DFT results

## interstitial H in amorphous SnO2, charge +1, as a hydroxyl whose O is bonded to Sn at 2.08 Å, Sn at 2.09 Å, with the next O 1.77 Å from H
r2SCAN meta-GGA results
remark: a learned potential made the glass; this method's wavenumbers just missed their lab check
harmonic O-H stretching frequency: 3108 1/cm
bond length d(O-H): 0.998 angstrom
Bader charge on H: 0.64 e

## H interstitial in 1:1:1 (In:Sn:Zn) amorphous In-Sn-Zn oxide, charge -1, as a hydroxyl whose O is bonded to Zn at 2.04 Å, Zn at 2.05 Å, In at 2.34 Å, with the next O 1.43 Å from H
r2SCAN meta-GGA results
remark: a learned potential made the glass; this method's wavenumbers just missed their lab check
harmonic O-H stretching frequency: 2480 1/cm
bond length d(O-H): 1.025 angstrom
Bader charge on H: 0.61 e

## H interstitial in amorphous In-W-O (In:W = 5:1), charge -1, as a hydroxyl whose O is bonded to In at 2.14 Å, In at 2.18 Å, In at 2.36 Å, with the next O 1.96 Å from H
r2SCAN meta-GGA results
remark: a learned potential made the glass; this method's wavenumbers just missed their lab check
harmonic O-H stretching frequency: 3512 1/cm
bond length d(O-H): 0.977 angstrom
Bader charge on H: 0.61 e

## H interstitial in amorphous In-Sn-O (In:Sn = 5:1), charge -1, as a hydroxyl whose O is bonded to In at 2.10 Å, In at 2.12 Å, with the next O 2.39 Å from H
r2SCAN meta-GGA results
remark: a learned potential made the glass; this method's wavenumbers just missed their lab check
harmonic O-H stretching frequency: 3685 1/cm
bond length d(O-H): 0.969 angstrom
Bader charge on H: 0.61 e